Computed values

Compound	Functional	Remark	Segregation energy from the energetically most favorable site in bulk iridium (negative if exothermic) [eV]
P diffusion along the Σ5 (001) twist grain boundary in fcc Ir	r2SCAN	this method missed its lab check	-1.62